Calculated properties

crystal, space group, system, method, longest distance from Sn to its first shell of neighbours [Å], strain normal to the (001) plane [%]
Cu4SnSiO8, P2/m, +3% biaxial strain in the (001) plane, DFT (PBE), 2.176, -2.115